First-principles data

[r²SCAN+rVV10] rhombohedral barium bismuthate (space group R-3, #148), (11-20) surface, 6.2 Å film: surface energy = 0.87 J/m2
[BEEF-vdW] Ni2Zn2Ge (space group P-3m1), (10-10) surface, 6.8 Å film (remark: doubtful: it includes the strain energy of another functional's geometry): surface energy = 1.42 J/m2
[PET-OMAD-S (machine-learned potential)] WPt3Cu2 (space group P4/mmm, #123), (110) surface, 5.9 Å film: surface energy = 2.42 J/m2
[r2SCAN] Co3Pt5 (space group P4/mmm), (110) surface, 9.5 Å film (remark: doubtful: it includes the strain energy of another functional's geometry): surface energy = 2.16 J/m2
[PBEsol] Ca3FeN3 (space group Cmcm, #63), (001) surface, 7.4 Å film: surface energy = 0.88 J/m2
[LDA] V4GaGeC2 (space group P-6m2), (11-20) surface, 7.3 Å film (remark: doubtful: it includes the strain energy of another functional's geometry): surface energy = 3.03 J/m2
[HSE06] Ti3Pd4 (space group I4/mmm, #139), (101) surface, 9.6 Å film (remark: doubtful: it includes the strain energy of another functional's geometry): surface energy = 1.92 J/m2
[SCAN+rVV10] CaIr2Sn2 (space group P4/nmm, #129), (110) surface, 6.5 Å film (remark: doubtful: it includes the strain energy of another functional's geometry): surface energy = 1.34 J/m2
[r2SCAN] Zr3RuO (space group Cmcm, #63), (110) surface, 12.6 Å film: surface energy = 1.95 J/m2
[HSE06] RbWCl6 (space group R-3m), (11-20) surface, 14.2 Å film (remark: doubtful: it includes the strain energy of another functional's geometry): surface energy = 0.01 J/m2
[PBEsol+SOC] NbMnRuIr (space group F-43m), (110) surface, 4.4 Å film: surface energy = 2.40 J/m2
[optB86b-vdW] Zr2Sb (space group I4/mmm, #139), (100) surface, 10.2 Å film (remark: doubtful: it includes the strain energy of another functional's geometry): surface energy = 1.75 J/m2
[PET-OMat-S (machine-learned potential)] LaPd2GaGe (space group P4/nmm, #129), (100) surface, 8.6 Å film: surface energy = 0.96 J/m2
[HSE12] LiBaGaP2 (space group C2/m, #12), (100) surface, 21.6 Å film (remark: doubtful: it includes the strain energy of another functional's geometry): surface energy = 0.93 J/m2
[HSE06] YCuBC (space group P4/nmm, #129), (100) surface, 7.1 Å film (remark: doubtful: it includes the strain energy of another functional's geometry): surface energy = 2.00 J/m2
[PBEsol] NbRh (space group Pmma, #51), (100) surface, 13.6 Å film: surface energy = 2.46 J/m2
[HSE06] SrBiF5 (space group C2/c, #15), (010) surface, 8.0 Å film: surface energy = 0.43 J/m2
[PBEsol] HfPtNiZn (space group I-4m2, #119), (100) surface, 4.0 Å film: surface energy = 1.98 J/m2
[LDA] U2Ni2Sn (space group P4/mbm, #127), (100) surface, 10.0 Å film (remark: doubtful: it includes the strain energy of another functional's geometry): surface energy = 1.92 J/m2
[r²SCAN+SOC] InAl2P2Sb (space group P3m1, #156), (11-20) surface, 4.1 Å film: surface energy = 0.45 J/m2
[r2SCAN] NbMo5 (space group C2/m), (010) surface, 6.7 Å film: surface energy = 3.05 J/m2
[optB86b-vdW] LaScTiIr2 (space group I-4m2, #119), (100) surface, 4.3 Å film (remark: doubtful: it includes the strain energy of another functional's geometry): surface energy = 1.50 J/m2
[r²SCAN+rVV10] Ga2GeTe (space group I-42d), (110) surface, 16.8 Å film (remark: doubtful: it includes the strain energy of another functional's geometry): surface energy = 0.74 J/m2
[r2SCAN] ZrHgS2 (space group R-3m, #166), (11-20) surface, 5.4 Å film: surface energy = 0.73 J/m2